Simulation summary

HSE run on ordered MgSe0.5S0.5 (space group No. 123) (remark: doubtful: it includes the strain energy of another functional's geometry) finished: mixing energy relative to MgS and MgSe in the Fm-3m structure = 22.15 meV atom⁻¹